r2SCAN run on ZrFeAl5 (P4/mmm) finished: mean atomic volume = 16.2 Å³ per atom
r2SCAN+rVV10 run on monoclinic MgSc2Te2I4 (C2/m) finished: enthalpy of formation = -1.35 eV/atom
r2SCAN+rVV10 run on tetragonal Tl2NiSiSe4 (I4/mcm) finished: hole effective mass in the heaviest direction = 1.997 m_e, energy separation to the next band at the valence band maximum = 0.32 eV, max(⟨me*⟩, ⟨mh*⟩) = 0.62 m_e, contrast between the preferred directions of electrons and holes = 16.7
PBE run on Ta3W5ReRu (P4mm), wavelength: 633, thickness: 10 finished: average 700–1350 nm optical absorption per particle volume for a small spherical nanoparticle in water = 3.5 μm² per μm³, average interband ε2 from 800 to 2500 nm = 61.5
r2SCAN+rVV10, harmonic run on hexagonal K6CaTeSe3 (P63mc), element: K finished: r2SCAN frequency of the lowest optical mode at Γ (negative values denote imaginary frequencies) = 44 1/cm, r2SCAN maximum zone-center phonon frequency without the nonanalytic correction = 248 1/cm, lowest r2SCAN phonon frequency at zone-boundary points q = G/2 (negative if imaginary) = 25 1/cm, largest imaginary phonon frequency (r2SCAN, given as negative, 0 if none) = 0 1/cm, max. phonon freq. (r2SCAN) = 258 1/cm, avg. phonon freq. (DFT, r2SCAN) = 108 1/cm
r2SCAN run on trigonal Ba4Zn(PO4)3 (P-3m1), window: 120 400 finished: frequency of the most intense Raman mode in the 120–400 cm⁻¹ range = 158 1/cm, Raman scattering efficiency of the strongest peak in the 120–400 cm⁻¹ range = 6.8 10⁻⁹ per cm and steradian, total Raman scattering efficiency in the 120–400 cm⁻¹ range (excluding LO modes) = 24.2 10⁻⁹ per cm and steradian, area of the most intense Raman band in the 120–400 cm⁻¹ range as a percentage of the full-spectrum area = 4 %, highest Γ-point phonon frequency without LO–TO splitting = 1182 1/cm
PBE run on cubic Ti3InN (Pm-3m) finished: crystallographic density Dx = 6.11 g cm⁻³, formation energy ΔEcp relative to the most competing phases = 9 meV/atom, E_coh = 5.55 eV/atom, DOS at the Fermi level = 0.98 per eV per atom; vs experimental value: density 6.15 g/cm³ (cubic, X-ray density)
r2SCAN+rVV10 run on monoclinic NaSH (P21/m) finished: enthalpy of formation = -0.83 eV/atom; vs experimental value: NaSH (R-3m): formation enthalpy -238.9 kJ/mol (298.15 K)
r2SCAN+rVV10 with independent particles and HSE06's gap, where absorption reaches 1 per μm run on Cs2CrCl6 (I4/mmm), gap: HSE06, wavelength: 589, thickness: 500 finished: threshold energy hν for an absorption coefficient of 1 per micron = 1.62 eV
r2SCAN run on Hf2ZrSe6 (P-31m) finished: calculated Eg (direct) = 1.59 eV
G0W0 with spin-orbit coupling run on Ba4ZrB9N9F12 (C2) finished: calculated E_gap = 6.74 eV
PBEsol run on cubic Ba2InNbO6 (Fm-3m) (remark: without LO-TO splitting) finished: ω_max(Γ) = 793 1/cm
r2SCAN+rVV10 run on monoclinic CsZnAuCl4 (C2) finished: enthalpy of formation = -1.36 eV/atom
HSE06 run on rhombohedral Ca3PbS4 (R-3m) finished: mean atomic volume = 24.1 Å³ per atom
r2SCAN run on Li2PdH2 (I4/mmm) finished: current spin polarization P (majority minus minority) = 0.0 %
r2SCAN run on LiCdBO3 (P-6) finished: enthalpy of formation = -2.15 eV/atom